DFT results

## bixbyite diindium trioxide (space group #206), complex of a Si-on-In substitution and a Mo-on-In substitution, charge +2, spin 1, on the In site with 6 O at a mean 2.19 Å and the In site with 6 O at a mean 2.19 Å, about C1 symmetry
HSE06 results
net spin on all the In atoms: 0.06 electrons
net spin on all the Mo atoms: 1.61 electrons
net spin on all the O atoms: 0.33 electrons
net spin on all the Si atoms: 0.00 electrons